Simulation summary

1. Mo3Cr2MnB4(011) surface (Amm2, orthorhombic), outermost layer B, subsurface Mo, Mo, B and Cr: DFT-r2SCAN work function 4.41 eV
2. Ba2TiSnO6 (Fm-3m, cubic), La incorporated on the Ba sublattice (La_Ba): r²SCAN with HSE06 band edges (remark: further charges may be stable) 300 K emission peak width (FWHM) for capture of a VBM hole by the 0 charge state 0.63 eV